1. Mg2ScNbO6 (R3), S substituting for O (site 1 of 2), 1 in 24: r²SCAN calculated max. energy gap near E_F 3.095 eV, calculated E_gap (HOMO-LUMO) 3.095 eV
2. trigonal Sr2MgS3 (P-3m1), neutral vacant Sr site (Va_Sr), 24-atom simulation cell, with respect to the elemental phases: GGA-PBEsol defect formation energy 7.20 eV
3. tetragonal Y2Mn3NiSi4 (P-4m2): HSE average DOS within approximately ±0.4 eV of the Fermi level 0.288 states/eV per atom, near-E_F spin polarization -15.73 %, maximum local spin moment 4.057 Bohr magnetons
4. hexagonal AuCu5 (P-62m), (10-10) slab, 3.9 Å thick film: GGA-PBEsol E_vac − E_F 4.67 eV
5. trigonal W2AgCuAl8 (P312): HSE average DOS within approximately ±0.4 eV of the Fermi level 0.405 states/eV per atom
6. tetragonal SrPbSe2 (P4/mmm), (110) slab, 15.4 Å thick film: HSE mean nearest-neighbour distance 3.033 Å, film thickness t from the outermost nuclear positions 12.45 Å, minimum atomic pair distance r_min 2.919 Å
7. tetragonal Sr2ZnO2I2 (I4/mmm), two-dimensional (2D) nanosheet, number of layers: 1: HSE06+D3 calculated energy band gap 3.16 eV
8. FeCo3B4 (Cmc21): r²SCAN average DOS within approximately ±0.4 eV of the Fermi level 0.497 states/eV per atom, near-E_F spin polarization -42.36 %, maximum local spin moment 1.322 Bohr magnetons